| compound | space group | system | functional | theoretical bandgap [eV] |
|---|---|---|---|---|
| (110) Sc₂PdCuAl₄ surface | Amm2 | film 8.8 angstroms in thickness | r²SCAN+rVV10 | 0.0 |